Simulation summary

Task: estimate the hybrid DFT (HSE06) result for LiAgTe (F-43m).
Answer: calculated band gap 1.6 eV

Task: estimate the DFT (PBEsol) result for La2MoN2O2 (P-6m2) (at 6 GPa).
Answer: net moment 0.1 μB per atom